We ran r²SCAN with a full core hole on an O atom (of a hydroxyl; neighbours Ga at 1.88 Å (which has 4 O), Ga at 1.89 Å (5 O); H at 1.043 Å; 1.04 Å from the defect) at interstitial H (charge +1; as a hydroxyl; nearest metals Ga at 2.3 Å, Ga at 2.6 Å, Ga at 2.8 Å, Ga at 2.8 Å and Ga at 2.8 Å) in In-Ga-O in the amorphous phase (In:Ga at. ratio 1:5) (smeared by 1 eV, energy axis anchored to the peak position measured for ZnO) (remark: not checked against measurements; a learned potential made the glass) and found that its O K-edge XAS peak cross-section (1st of 3 peaks) is 1.37 Mb, its O K-edge XAS peak cross-section (peak 2 of 3) is 0.72 Mb and its peak absorption cross section σ_peak at the oxygen K edge (3rd peak out of 3) is 1.24 Mb.